DFT results

Ba2ZrTiO6 (P4mm, #99), neutral barium-on-zirconium antisite, 40-atom supercell by DFT-LDA (remark: doubtful: the moment doesn't fit the electron count, so bands are partly filled on this k-mesh) => net μ_spin per cell 0.613 μ_B, largest local magnetic moment (spin contribution) 0.073 μ_B
CsKAgGaF6 (F-43m, #216), barium incorporated on the cesium sublattice, substitution level 1/4 by rev-vdW-DF2 (remark: doubtful: the k-mesh, or the interpolation on it, may be too coarse) => net μ_spin per cell 0.407 μ_B, largest local magnetic moment (spin contribution) 0.023 μ_B
hexagonal lanthanum(III) oxide (P-3m1, #164), phosphorus incorporated on the oxygen sublattice (4-fold site), substitution level 1/18 by GGA-PBE => net μ_spin per cell 1 μ_B, largest local magnetic moment (spin contribution) 0.420 μ_B
tetragonal scheelite bismuth orthovanadate (I4_1/a, #88), germanium incorporated on the bismuth sublattice, substitution level 1/4 by r²SCAN+rVV10 => net μ_spin per cell 1 μ_B, largest local magnetic moment (spin contribution) 0.142 μ_B
aluminium nitride (AlN), carbon incorporated on the nitrogen sublattice, substitution level 1/18 by GGA-PBEsol => net μ_spin per cell 1 μ_B, largest local magnetic moment (spin contribution) 0.329 μ_B
HfZrTi2O8 (Cm), V substituting for Ti (site 1 of 2), 1 in 6 by r²SCAN => net μ_spin per cell 1 μ_B
magnesia (MgO), neutral magnesium vacancy, 32-atom supercell by WC (remark: doubtful: the moment doesn't fit the electron count, so bands are partly filled on this k-mesh) => net μ_spin per cell 1.782 μ_B, largest local magnetic moment (spin contribution) 0.152 μ_B
willemite-II Si3N4 (I-43d), neutral N vacancy, 28-atom cell by PBE+D3(BJ) => net μ_spin per cell 1 μ_B, largest local magnetic moment (spin contribution) 0.045 μ_B
MgCd2ZnS2O2 (Amm2, #38), neutral cadmium vacancy, 32-atom supercell by GGA-PBE => net μ_spin per cell 1.985 μ_B, largest local magnetic moment (spin contribution) 0.236 μ_B
caesium aluminate (CsAlO2) (Fd-3m, #227), tin incorporated on the aluminum sublattice, substitution level 1/8 by DFT-LDA => net μ_spin per cell 0.926 μ_B, largest local magnetic moment (spin contribution) 0.595 μ_B
MgCoO2 (Pc), neutral Mg interstitial, 32-atom cell by GGA-PBEsol => net μ_spin per cell 0.000 μ_B, largest local magnetic moment (spin contribution) 2.175 μ_B
Cu2InAlO4 (R-3m, #166), lead incorporated on the indium sublattice, substitution level 1/4 by RPBE (remark: doubtful) => net μ_spin per cell 0.116 μ_B, largest local magnetic moment (spin contribution) 0.021 μ_B
silicon dioxide (SiO2) (C2, #5), nitrogen incorporated on the oxygen sublattice (site 3 of 8), 6.25% N-doped by GGA-PBE => net μ_spin per cell 1 μ_B
WMoS2Se2 (P-6m2, #187), antimony incorporated on the tungsten sublattice, substitution level 1/4 by PBE+D3(BJ) (remark: doubtful) => net μ_spin per cell 0.163 μ_B, largest local magnetic moment (spin contribution) 0.025 μ_B
Li2ZrTeO6 (R3), neutral Zr vacancy, 40-atom cell by r²SCAN => net μ_spin per cell 4 μ_B, largest local magnetic moment (spin contribution) 0.579 μ_B
Y2Si3N4O3 melilite, aluminum incorporated on the silicon sublattice (next to 4 N), substitution level 1/12 by GGA-PBE (remark: doubtful) => net μ_spin per cell 0.462 μ_B, largest local magnetic moment (spin contribution) 0.023 μ_B
MnBi2S2Te2 (R3m), Sn substituting for Bi (next to 6 S), 12.5% Sn by DFT-LDA => net μ_spin per cell 19 μ_B, largest local magnetic moment (spin contribution) 4.561 μ_B
MgZnRh4O8 (F-43m, #216), neutral rhodium vacancy, 28-atom supercell by GGA-PBE => net μ_spin per cell 0.917 μ_B, largest local magnetic moment (spin contribution) 0.178 μ_B
zinc-blende AlP (F-43m), neutral P vacancy, 54-atom cell by GGA-PBEsol (remark: doubtful) => net μ_spin per cell 0.926 μ_B
Hf3ZrO8 (P2/m), neutral Hf vacancy (site 1 of 2), 24-atom cell by GGA-PBEsol => net μ_spin per cell 3.912 μ_B, largest local magnetic moment (spin contribution) 0.591 μ_B
MgSiO3 (R3c), neutral Si vacancy, 40-atom cell by GGA-PBE => net μ_spin per cell 4 μ_B, largest local magnetic moment (spin contribution) 0.328 μ_B
Ge2SSe3 (C2, #5), bromine incorporated on the selenium sublattice (site 1 of 2), in-plane biaxial strain of +2%, (100)-oriented ({001} in the tetragonal setting), 1 of 18 sites doped by RPBE => net μ_spin per cell 0.999 μ_B, largest local magnetic moment (spin contribution) 0.155 μ_B
MnNiTi2O6 (R3, #146), neutral interstitial hydrogen, 40-atom supercell by GGA-PBE => net μ_spin per cell 13 μ_B, largest local magnetic moment (spin contribution) 3.778 μ_B
W2SSeTe2 (P3m1), P substituting for S, 1 in 4 by rev-vdW-DF2 (remark: doubtful: the moment doesn't fit the electron count, so bands are partly filled on this k-mesh) => net μ_spin per cell 0.559 μ_B, largest local magnetic moment (spin contribution) 0.068 μ_B